Computed values

WBr₅ + 5/3 (CH₃)₂NNH₂ → W + 5/3 CH₃NCH₂ + 5/6 N₂ + 5 HBr (W solid, all other species in the gas phase)
functional: ωB97M(2) with measured sublimation enthalpies
remark: the same calculation in ωB97M-V missed its lab check
298 K reaction enthalpy: 0.78 eV